Simulation summary

At the HSE06-D3(BJ)//r2SCAN+rVV10 with a ωB97M-V cluster correction level, the reaction O-SiH(NMe2)2* + glycol → O-SiH(NMe2)(OCH2CH2OH)* + HNMe2 (co-reactant's ligand exchange; following O-H* + SiH(NMe2)3 → O-SiH(NMe2)2* + HNMe2; the grafted Si is bonded to one O of the surface) on (101) surface of α-cristobalite SiO2 with 4.9 Q³ silanols per nm² (in-plane supercell area of 1.63 nm²) (remark: r2SCAN+rVV10 missed its lab check on barriers) shows an activation barrier (from the adsorbed state) of 0.94 eV, a transition-state energy (relative to the separated reactants) of -0.04 eV and a reverse barrier (from the adsorbed products) of 1.26 eV.

At the rev-vdW-DF2//r2SCAN+rVV10 level, the reaction CH(CH3)2* → H* + C3H6(g) (β-hydride elimination; the group's β H atom goes to a surface Ge atom that is two bonds from its site) at the two atoms of one dimer (Ge-CH(CH3)2 and Ge-H) on otherwise bare Ge(001)-(2×1) (A = 2.56 nm² per surface cell) (remark: not checked against measurements) shows an activation barrier of 1.65 eV, a reverse barrier (from the adsorbed products) of 0.63 eV and an overall barrier (largest rise from any state to a later one, desorption included) of 1.70 eV.